DFT results

Calculations on Sc3GaSe4Te2 (space group C2) with HSE12s (remark: doubtful: it includes the strain energy of another functional's geometry) yield an energy of mixing from Sc2Se2Te and Ga2Se2Te in the Immm structure of 42.32 meV/atom. With WC, we obtain for Nb2Mo3Si (space group Cmmm) (remark: doubtful: it includes the strain energy of another functional's geometry) an energy of mixing from Nb5Si and Mo5Si in the Cmmm structure of -43.68 meV/atom. With r²SCAN, we obtain for Cu3Sn (space group P63/mmc) (+3% biaxial strain in the (11-20) plane, other dimensions held) a density of states within about 0.2 eV of the Fermi level of 0.286 states/eV per atom, an energy relative to the unstrained cell of 19.71 meV/atom and a mean in-plane stress, positive in tension of 6.870 GPa. Calculations on TiMoNi (space group I4mm) with SevenNet-0 (machine-learned potential) yield a shear modulus (Hill average) of 12.47 GPa, a Young's modulus (Hill average) of 36.50 GPa, an elastic constant C11 of 173.6 GPa, an elastic constant C12 of 155.6 GPa, an elastic constant C13 of 177.5 GPa and an elastic constant C33 of 234.1 GPa. With GGA-PBEsol, we obtain for Mg3Pd6Ag2Au (space group C2/m) ((001)-plane biaxial strain: +1.6%) a density of states within about 0.4 eV of the Fermi level of 0.421 states/eV per atom, an energy relative to the unstrained cell of 6.025 meV/atom and a mean in-plane stress, positive in tension of 3.783 GPa. With GGA-PBEsol, we obtain for GaAlBAs3 (space group P3m1) (under an applied pressure of 7.5 GPa) a lowest optical phonon at the zone centre (negative if imaginary) of 49.23 cm⁻¹, a mean lattice thermal conductivity at 300 K of 26.52 W/(m K), a lattice thermal conductivity across the c axis at 300 K of 30.65 W/(m K), a lattice thermal conductivity along the c axis at 300 K of 18.26 W/(m K) and a mean lattice thermal conductivity at 300 K with a single isotope of each element of 26.91 W/(m K). Calculations on BeTe (space group P42/mnm) (uniaxial strain ∥ [110]: +2%, transverse dimensions constant) with GFN1-xTB (tight binding) yield an energy relative to the unstrained cell of 3.810 meV/atom and a uniaxial stress, positive in tension of 2.671 GPa. Calculations on BaPdSi2 (space group R-3m) with SOGGA11 yield a density of states within about 0.2 eV of the Fermi level of 0.373 states/eV per atom, a mean Fermi velocity of 5.653 10⁵ m/s, a Drude plasma energy (mean over directions) of 4.052 eV, a Drude plasma energy (in the basal plane) of 4.591 eV, a Drude plasma energy (along c) of 2.665 eV and a resistivity times mean free path, ρλ (mean over directions) of 19.96 10⁻¹⁶ Ω m². With r²SCAN, we obtain for SrPdH4 (space group Immm) (sheared by +4.5% between the [001] and [100] axes) a mean distance to the nearest neighbour of 1.804 Å, a shortest distance from H to its first shell of neighbours of 1.632 Å and a longest distance from H to its first shell of neighbours of 1.632 Å. With MACE-MPA-0+D3(BJ) (machine-learned potential), we obtain for Ti3SnO8 (space group Immm) a highest zone-centre vibration of the computed cell of 779.2 cm⁻¹. With mBEEF, we obtain for FrAlTe2 (space group P63/mmc) a mean electron effective mass of 0.34 electron masses. Calculations on TiIr2Au (space group P4/mmm) (at the lattice parameters of TiIr2Cu) with r²SCAN yield a resistivity from phonons at 300 K (in the basal plane) of 12.30 μΩ cm, a resistivity from phonons at 300 K (along c) of 15.31 μΩ cm, an electron-phonon coupling constant λ of 0.273 and an electrons' mean free path at 300 K of 8.750 nm. Calculations on KY2F7 (space group Cmmm) with r²SCAN (remark: doubtful) yield a hole mass (harmonic mean over directions) of 1.962 m_e. With r²SCAN, we obtain for Y2TiNbGe2 (space group P-4m2) a density of states within about 0.2 eV of the Fermi level of 0.571 states/eV per atom and a largest spin moment on one atom of 0.189 μB. With GGA-PBEsol, we obtain for Ga4P2BiSb (space group P-4m2) (remark: without LO-TO splitting) a highest zone-center phonon frequency of 329 cm⁻¹. Calculations on MgHg3SeTe3 (space group R3m) with PET-OMat-S (machine-learned potential) yield a formation energy of -0.34 eV per atom. With r2SCANh, we obtain for InAl4Sb5 (space group Imm2) a theoretical smallest direct gap of 1.889 eV. Calculations on Ni2AgSn (space group P63/mmc) with GGA-PBEsol yield a density of states within about 0.2 eV of the Fermi level of 0.640 states/eV per atom, a shear modulus (Hill average) of 44.10 GPa, a Young's modulus (Hill average) of 119.9 GPa, an elastic constant C11 of 222.2 GPa, an elastic constant C12 of 143.7 GPa and an elastic constant C13 of 78.72 GPa. Calculations on ZrVI6 (space group P-31m) with rVV10 (remark: not the ground state; without LO-TO splitting) yield a highest zone-center phonon frequency of 203 cm⁻¹. Calculations on Pd9Cd2In (space group P-3m1) with optPBE-vdW yield a volume of 16.6 Å³ per atom. Calculations on BeHg3S4 (space group I-42m) (+0.5% biaxial strain in the (001) plane) with HSE yield a strain normal to the (001) plane of -0.654 %. With GGA-PBEsol, we obtain for LaLuCu2O2Te2 (space group P4mm) a lowest optical phonon at the zone centre (negative if imaginary) of 44.38 cm⁻¹. Calculations on Al4BSb5 (space group Imm2) with GGA-PBEsol yield a volume of 26.6 Å³ per atom. Calculations on B5N4Sb (space group I-4) with PET-OMAD-S (machine-learned potential) (remark: without LO-TO splitting) yield a highest zone-center phonon frequency of 998 cm⁻¹.